First-principles data

r²SCAN predicts that Sn₂Si₄C₅Ge (Pmm2) (at 5 GPa) has a lattice constant a of 3.303 Å, a lattice constant b of 10.14 Å, a lattice constant c of 4.695 Å, a density of 5.093 g/cm³, a mean distance to the nearest neighbour of 1.974 Å and a shortest distance from Ge to its first shell of neighbours of 2.221 Å.